Pd$_3$Hg$_5$Te in Ima2, No. 46 was studied in r2SCAN+rVV10, where its ΔE$_f$ equals -0.20 eV atom⁻¹.
YZrNi2Si2 in Pmn21 was studied in DFT-r2SCAN, where its ΔE$_f$ equals -0.84 eV atom⁻¹.
Within r2SCAN+U, YNiO(BO$_3$) in Pnma, No. 62 is found to have a ΔE$_f$ of -2.71 eV atom⁻¹.
Within DFT-r2SCAN, RbInGeCl6 in P-1 is found to have a ΔE$_f$ of -1.45 eV atom⁻¹.
As measured, Ni2B (I4/mcm) has a formation enthalpy of -63.8 kJ/mol (tetragonal, 298 K). Within DFT-r2SCAN, Ni$_2$B in I4/mcm, No. 140 is found to have a ΔE$_f$ of -0.29 eV atom⁻¹.
FeTe in P6$_3$/mmc, No. 194 was studied in r2SCAN+rVV10, where its ΔE$_f$ equals 0.05 eV atom⁻¹.
Y$_2$Mn$_2$O$_5$ in P$\bar{4}$m2, No. 115 was studied in r2SCAN+U, where its ΔE$_f$ equals -2.90 eV atom⁻¹.
Within DFT-HSE06, AcBaGe3 in Fmmm is found to have a ΔE$_f$ of -0.72 eV atom⁻¹.